Computed values

* m-HfO2(010) between two W(110) contacts (5.6 extra O/nm²), interstitial O (3.5 Å into the electrode from the electrode's outer plane; nearest its centre are O at 0.0 Å, W at 2.0 Å and W at 2.0 Å) in a stack: PBEsol on r2SCAN geometries (remark: atoms' shifts narrowly missed their lab check; one small model of the interface) defect-induced initial-state W 4f core-level shift for one atom 3.3 Å from the defect center -0.01 eV, defect-induced ΔEB(W 4f) (initial state, averaged over 3 atoms 3.4 Å from the defect center) 0.01 eV, defect-induced W 4f XPS binding energy shift in the initial-state approximation, averaged over the 3 atoms forming the lower-valued of 2 sets located 3.7 Å from the center of the defect -0.01 eV, initial-state W 4f BE shift due to the defect for the atom with the higher of 2 distinct values 3.7 Å from its center 0.04 eV, defect-induced ΔEB(W 4f) (initial state, averaged over 2 atoms 3.8 Å from the defect center) 0.00 eV
* metal–insulator–metal stack of o-Hf0.5Zr0.5O2 and two W(001) contacts, enriched in oxygen by 6.0 atoms per nm², H on O's site (1.1 Å outside the electrode's outer plane that the polarization points towards; nearest its centre are H at 0.0 Å, W at 2.0 Å and W at 2.0 Å) in a stack: PBEsol on r2SCAN geometries (remark: atoms' shifts narrowly missed their lab check; one small model of the interface; the stack has a lower, rebuilt form; includes a wider rearrangement of the stack) initial-state W 4f BE shift due to the defect for the atom with the lower of 2 distinct values 2.0 Å from its center -0.43 eV, initial-state W 4f BE shift due to the defect for the atom with the higher of 2 distinct values 2.0 Å from its center 0.01 eV, defect-induced initial-state Zr 3d core-level shift for one atom 2.4 Å from the defect center 0.14 eV, initial-state O 1s BE shift due to the defect for the atom with the lower of 2 distinct values 2.5 Å from its center -0.05 eV, initial-state O 1s BE shift due to the defect for the atom with the higher of 2 distinct values 2.5 Å from its center 0.04 eV, defect-induced initial-state O 1s core-level shift for one atom 2.6 Å from the defect center 0.49 eV